compound  symmetry  system  functional  remark  result
NiFe2  No. 71  -1% biaxial strain in the (010) plane  BEEF-vdW  -  magnetic moment 1.92 Bohr magnetons per atom
HgKN3O6  No. 146  -  vdW-DF-cx  without LO-TO splitting  maximum zone-center phonon frequency (no LO-TO splitting) 1297 cm-1
PbSr4S5  No. 139  -  SevenNet-l3i5 (machine-learned potential)  -  lowest zone-center optical phonon frequency (negative if imaginary) 27.78 cm-1
Al3Mo3NbTi  No. 25  -  rSCAN  -  calculated band gap 0.00 eV